crystal  space group  case  experiment  functional  remark  result
Pt2NiAg  R-3m  -  -  DFT (PBEsol)  -  elastic constant C12 165.0 GPa; elastic constant C13 146.1 GPa; elastic constant C33 325.7 GPa; elastic constant C44 50.96 GPa; largest spin moment on one atom 0.796 μB; Poisson's ratio (Hill average) 0.349
TiZn₃  -  (0001) thin film, about 8 Å thick, with Pt for the outermost Zn  -  DFT (PBEsol)  -  density of states within about 0.2 eV of the Fermi level 0.635 states/eV per atom
In2AlN2P  Imm2  -  -  DFT-LDA  -  density of states within about 0.2 eV of the Fermi level 0.133 states/eV per atom
cubic SrTiO₃  -  Er incorporated on the Sr sublattice, 1 in 8  -  TM  doubtful  net spin moment of the cell 2.644 μB; largest spin moment on one atom 2.607 μB
cinnabar CdTe  -  Ni incorporated on the Cd sublattice, 8.33% Ni  -  PBEsol+DMFT  -  largest lasting moment of a d shell in the paramagnet 0.923 μB; largest instantaneous moment of a d shell 1.075 μB
Ta₅Pd  No. 123  -  -  PET-OMAD-S (machine-learned potential)  -  energy of formation -0.10 eV per atom
BaRu2Ge2  Fddd  (010) surface, 15.7 Å film  -  HSE06 hybrid DFT  -  density of states within about 0.2 eV of the Fermi level 0.342 states/eV per atom
Fe₆Co₄PtNi  No. 99  -  -  HSE06 hybrid DFT  doubtful: it includes the strain energy of another functional's geometry  energy of formation -0.40 eV per atom
LaAlGe₂  No. 63  (001) facet, 4.7 Å film  -  HSE06 hybrid DFT  doubtful  density of states within about 0.2 eV of the Fermi level 0.284 states/eV per atom
Ba₅Se₃STe  No. 8  -  -  DFT (PBEsol)  -  volume 35.8 Å³ per atom
α-SnO  -  Y incorporated on the Sn sublattice, 1 in 16  -  r2SCAN+D3(BJ)  -  lattice constant a 3.789 Å; lattice constant c 4.691 Å; mean distance from the doped site to its 4 nearest neighbours 2.204 Å; change in volume per atom -2.233 %
GeSiO₄  No. 113  (001) facet, 5.6 Å film  -  HSE06@PBE  -  calculated band gap 4.92 eV
RbScTl₂Cl₆  No. 146  -  -  HSE06 hybrid DFT  -  calculated widest gap near the Fermi level 4.998 eV; calculated gap between filled and empty levels 4.998 eV
ScPdAuAg  No. 119  -  -  DFT (PBEsol)  -  elastic Debye temperature 291.8 K
Y₃C₂  No. 166  (112̄0) facet, 5.4 Å film  -  r2SCAN meta-GGA  -  calculated band gap 0.00 eV
RbMgCrBr₆  -  (112̄0) thin film, about 10 Å thick, with I for the outermost Br  -  sX-LDA  -  electron affinity 5.60 eV
In₃GaAl₃N₇  No. 160  neutral vacancy on the In sublattice (site 3 of 3), 42-atom cell  -  r2SCAN+D4  -  net spin moment of the cell 3 μB; largest spin moment on one atom 0.602 μB
AlGa₄NP₄  No. 1  -  -  HSE06 hybrid DFT  -  density 4.073 g/cm³; mean distance to the nearest neighbour 2.154 Å; lattice constant a 5.258 Å; lattice constant b 6.421 Å; lattice constant c 6.430 Å; mean distance from Al to its nearest neighbour 1.911 Å
CaF₂  No. 225  (311) facet, 9.8 Å film  CaF2 (Fm-3m): ionisation energy 11.96 eV (printed as work function, counted from valence band top)  SG4  -  ionization potential 7.27 eV
ScSeCl  No. 59  -  -  rVV10  -  bulk modulus 32 GPa
YPdAuAg  No. 119  -  -  optB88-vdW  -  density of states within about 0.4 eV of the Fermi level 0.444 states/eV per atom
CaSn₂Te₃  -  (001) thin film, about 13 Å thick ({110} on the underlying cubic axes), with S for the outermost Te  -  HSE06 hybrid DFT  -  calculated band gap 1.10 eV
CoPtNiAl₃  No. 123  -  -  r2SCAN meta-GGA  -  density of states within about 0.4 eV of the Fermi level 0.417 states/eV per atom
Mg₆RhAg  No. 12  Au incorporated on the Mg sublattice (13-fold site), 1 in 24  -  r2SCAN meta-GGA  -  substitution energy -0.36 eV
Hf₂GaN  No. 194  (101̄0) facet, 13.8 Å film  -  PET-MAD-S 1.6 (machine-learned potential)  -  surface energy 2.58 J/m²
WMo3P6As2  Cm  neutral Mo-on-P antisite (site 3 of 6), 36-atom cell, from the pure elements  -  MACE-MPA-0 (machine-learned potential)  -  defect formation energy 2.12 eV
V₂CS  No. 166  -  -  DFT (PBEsol)  -  lattice constant a 3.047 Å; lattice constant c 16.53 Å; density 5.472 g/cm³; mean distance to the nearest neighbour 2.139 Å; shortest distance between two atoms 2.025 Å
Ca₃CoIn₃Sn₂  No. 189  neutral Sn antisite on the Ca site, 27-atom cell  -  DFT (PBEsol)  -  density of states within about 0.4 eV of the Fermi level 0.406 states/eV per atom
RuSn₂  No. 140  Mn incorporated on the Ru sublattice, 1 in 8  -  HSE06 hybrid DFT  -  density of states within about 0.4 eV of the Fermi level 0.351 states/eV per atom; spin polarisation near the Fermi level -4.42 %; net spin moment of the cell 5.535 μB; largest spin moment on one atom 4.327 μB
Ir₅Pd  No. 164  (101̄0) facet, 9.4 Å film  -  DFT (PBEsol)  -  work function 5.35 eV
Cd₃ZnSe₃Te  No. 6  Hg incorporated on the Zn sublattice, 1 in 4  -  DD-PBE0  -  calculated widest gap near the Fermi level 1.382 eV; calculated gap between filled and empty levels 1.382 eV
MgCd₄S₂Te₃  No. 160  (112̄0) facet, 6.6 Å film  -  BEEF-vdW  doubtful: it includes the strain energy of another functional's geometry  surface energy 0.29 J/m²